Calculated properties

cubic AcCuO3 (Pm-3m) by r2SCAN => ε2^inter(3 eV) 3.5, ε2^inter(5 eV) 0.83
tetragonal VMn4Ga3 (P4/mmm) by r2SCAN => ε2^inter(3 eV) 16, ε2^inter(5 eV) 11
orthorhombic Pd2Pt5Ag (Pbam) by r2SCAN => ε2^inter(3 eV) 10, ε2^inter(5 eV) 4.6
rhombohedral NiPdTe6 (R-3) by r2SCAN+rVV10 => ε2^inter(0.5 eV) 98, ε2^inter(0.75 eV) 91, ε2^inter(1 eV) 77, ε2^inter(1.25 eV) 50, ε2^inter(1.5 eV) 36, ε2^inter(2 eV) 27
tetragonal HoNi10Si2 (P4/nmm) by r2SCAN => ε2^inter(3 eV) 12, ε2^inter(5 eV) 5.9
cubic ZrMoMn4 (F-43m) by r2SCAN => ε2^inter(3 eV) 19, ε2^inter(5 eV) 11
orthorhombic Ba3Pt2Sb3 (Cmcm) by r2SCAN+rVV10 => ε2^inter(3 eV) 12, ε2^inter(5 eV) 7.1
cubic YRuRhSn (F-43m) by r2SCAN => ε2^inter(0.5 eV) 42, ε2^inter(0.75 eV) 42, ε2^inter(1 eV) 35, ε2^inter(1.25 eV) 32, ε2^inter(1.5 eV) 28, ε2^inter(2 eV) 15
Au5Ga (Cmmm) by r2SCAN => ε2^inter(3 eV) 9.0, ε2^inter(5 eV) 5.2
cubic Ca12PtZn6 (Im-3) by r2SCAN => ε2^inter(3 eV) 3.5, ε2^inter(5 eV) 2.7
monoclinic LaMg11Ni (C2/m) by r2SCAN => ε2^inter(3 eV) 10, ε2^inter(5 eV) 1.9
trigonal Mg6PdPt2 (P-3m1) by r2SCAN => ε2^inter(0.5 eV) 77, ε2^inter(0.75 eV) 49, ε2^inter(1 eV) 26, ε2^inter(1.25 eV) 14, ε2^inter(1.5 eV) 11, ε2^inter(2 eV) 8.6
cubic TiCoPdGa (F-43m) by r2SCAN => ε2^inter(3 eV) 19, ε2^inter(5 eV) 12
orthorhombic Ba4Au3Al (Pmm2) by r2SCAN => ε2^inter(3 eV) 5.6, ε2^inter(5 eV) 5.7
orthorhombic La2Au3Ga2 (Cmcm) by r2SCAN => ε2^inter(3 eV) 10, ε2^inter(5 eV) 7.3
Ti2RhGa (P4/mmm) by r2SCAN => ε2^inter(0.5 eV) 86, ε2^inter(0.75 eV) 71, ε2^inter(1 eV) 48, ε2^inter(1.25 eV) 29, ε2^inter(1.5 eV) 21, ε2^inter(2 eV) 18
cubic CaCu3Ni4O12 (Im-3) by r2SCAN+U => ε2^inter(0.5 eV) 20, ε2^inter(0.75 eV) 21, ε2^inter(1 eV) 19, ε2^inter(1.25 eV) 11, ε2^inter(1.5 eV) 9.5, ε2^inter(2 eV) 7.7
orthorhombic BaCa2Au2 (Cmc21) by r2SCAN => ε2^inter(3 eV) 2.0, ε2^inter(5 eV) 5.3
Y8PtTe4Se3 (R-3m) by r2SCAN+rVV10 => ε2^inter(0.5 eV) 42, ε2^inter(0.75 eV) 31, ε2^inter(1 eV) 18, ε2^inter(1.25 eV) 11, ε2^inter(1.5 eV) 8.5, ε2^inter(2 eV) 6.3
tetragonal Cu2TiSb (P4/mmm) by r2SCAN => ε2^inter(0.5 eV) 21, ε2^inter(0.75 eV) 25, ε2^inter(1 eV) 20, ε2^inter(1.25 eV) 18, ε2^inter(1.5 eV) 20, ε2^inter(2 eV) 17
orthorhombic BaCaCuGe3 (Fmmm) by r2SCAN => ε2^inter(0.5 eV) 24, ε2^inter(0.75 eV) 19, ε2^inter(1 eV) 11, ε2^inter(1.25 eV) 13, ε2^inter(1.5 eV) 13, ε2^inter(2 eV) 17
hexagonal Ag3Ga3Sn (P63/mmc) by r2SCAN => ε2^inter(3 eV) 8.6, ε2^inter(5 eV) 3.0
hexagonal Ni2HfSb (P63/mmc) by r2SCAN => ε2^inter(3 eV) 16, ε2^inter(5 eV) 13
tetragonal VAlGe (P4/nmm) by r2SCAN => ε2^inter(3 eV) 22, ε2^inter(5 eV) 15
La3YMg4 (P4/mmm) by r2SCAN => ε2^inter(3 eV) 9.6, ε2^inter(5 eV) 4.4
Y3BC3 (P4/mmm) by r2SCAN => ε2^inter(0.5 eV) 8.0, ε2^inter(0.75 eV) 4.5, ε2^inter(1 eV) 8.2, ε2^inter(1.25 eV) 11, ε2^inter(1.5 eV) 11, ε2^inter(2 eV) 7.0
trigonal Y2Zn6In (P-3m1) by r2SCAN => ε2^inter(3 eV) 14, ε2^inter(5 eV) 6.7
tetragonal Rh2AgSi (P4/mmm) by r2SCAN => ε2^inter(3 eV) 15, ε2^inter(5 eV) 5.6
monoclinic Pd8SnGe2 (C2/m) by r2SCAN => ε2^inter(0.5 eV) 82, ε2^inter(0.75 eV) 38, ε2^inter(1 eV) 25, ε2^inter(1.25 eV) 20, ε2^inter(1.5 eV) 21, ε2^inter(2 eV) 16
hexagonal Hf6NiAl2 (P-62m) by r2SCAN => ε2^inter(3 eV) 12, ε2^inter(5 eV) 8.9
rutile iridium oxide by r2SCAN => ε2^inter(0.5 eV) 21, ε2^inter(0.75 eV) 14, ε2^inter(1 eV) 6.9, ε2^inter(1.25 eV) 6.7, ε2^inter(1.5 eV) 5.3, ε2^inter(2 eV) 2.9
orthorhombic LaCo3Si2 (Imma) by r2SCAN => ε2^inter(3 eV) 12, ε2^inter(5 eV) 11